DFT results

formula, space group, system, functional, remark, result
ordered Sn0.8Ge0.2S0.9Se0.1, P1, "neutral antisite tin on the sulfur sublattice (site 5 of 9), 40-atom cell", HSE, -, theoretical energy separation between the highest filled and lowest empty states 0.000 eV
MgYPd4Sn2, R-3m, "(11-20) surface, 11.5 Å film", r2SCAN+D3(BJ)-ATM, doubtful: it includes the strain energy of another functional's geometry, specific surface energy 1.2 J/m^2
ScRuAl5, P4/mmm, "platinum incorporated on the ruthenium sublattice, 1 in 4", GGA-PBEsol, doubtful, substitutional energy -1.0 eV
Pd2Cu3, C2/m, "nickel incorporated on the palladium sublattice, 1 in 12", GGA-PBEsol, -, substitutional energy 0.4 eV
Nb2W2Mo, Fmm2, "(010) surface, 6.8 Å film", HSE, -, theoretical band gap Eg 0.0 eV
Ti3Zr2C2N3, C2/m, "(100) surface, 4.5 Å film", MACE-MPA-0 (machine-learned potential), -, specific surface energy 3.5 J/m^2
Ni4Ag3In3, P-3m1, "neutral native nickel interstitial, 30-atom cell", LDA, -, mean density of states in a window of roughly ±0.4 eV centred on EF 0.581 states/eV per atom
CuAl2-type FeGe2, -, "arsenic incorporated on the germanium sublattice, 1 in 16", GGA-PBEsol, -, substitutional energy 0.2 eV
RhCoNi4Al6, Pmm2, "neutral missing nickel atom (site 4 of 4), 24-atom cell", r²SCAN, -, mean density of states in a window of roughly ±0.4 eV centred on EF 0.386 states/eV per atom; spin polarization near the Fermi level 2.02 %; maximum local spin moment 1.051 μB
CaSr3Pd, Fmm2, -, HSE, -, theoretical band gap Eg 0.0 eV
scrutinyite (PbO2), -, "(010) facet, 8.9 Å film", HSE, -, ionisation energy 8.5 eV
Y6AsSe5, C2/m, -, GGA-PBEsol, -, bulk elastic modulus 85 GPa
YIrPtSi2, P4/nmm, "(100) surface, 4.1 Å film", HSE, -, mean density of states in a window of roughly ±0.2 eV centred on EF 0.622 states/eV per atom
Ag2CdSiS3Se(010) surface, Cm, 3.9 Å film, WC, -, ionisation energy 5.5 eV
Ti2PtPdGe2, Pm, -, r²SCAN, -, lattice parameter a 7.266 Å; lattice parameter b 4.195 Å; c-axis lattice parameter 13.91 Å
Nb3TeCl7, P-3m1, "2D form, 2 layers", PET-OMAD-S+D3(BJ) (machine-learned potential), -, energy of cleavage 0.4 J/m^2